Calculated properties

Formula & Symmetry & Functional & Remark & Magnetic energy difference ΔE = E$_{other}$ − E$_{FM}$ (lowest-energy other order) [meV per magnetic atom] \\
\hline
tetragonal PrYCr$_4$Si$_4$ & #123 & r²SCAN & 4f moments left out & -310 \\
Ti5FeSb3 & P63/mcm & r²SCAN & - & 21 \\
orthorhombic NbCo$_2$As$_3$ & #62 & r2SCAN+rVV10 & - & -7 \\